First-principles data

compound  space group  system  theory  binding energy of one added H atom [eV]  volume that one added H atom takes up [Å³]  change of the cell's net moment with one H atom added [μB]
orthorhombic CaPdZn  Pnma  interstitial hydrogen (H_i)  r2SCAN meta-GGA  0.06  3.4  0.00
ScNi4Sb2  P42/mnm  interstitial H  r2SCAN meta-GGA  0.03  4.2  0.00